Computed values

| Formula | Symmetry | Functional | Remark | Formation energy referenced to the Pm-3m phases of La3ScO and La3ScS [meV per atom] |
|---|---|---|---|---|
| cubic La6Sc2SO | Fm-3m, No. 225 | LDA | doubtful: the cell and its end members may not have kept one structure | -8.472 |